First-principles data

a-InGaZnO4 obtained at a quenching rate of 270 K ps⁻¹, In atom (bonded to 4 O at 2.02 to 2.08 Å), defect-free, quenched sample 7 | r2SCAN with semicore states (remark: such values missed their lab check, which had only other elements; a learned potential made the glass) | ¹¹⁵In quadrupolar coupling constant C_Q: 240 MHz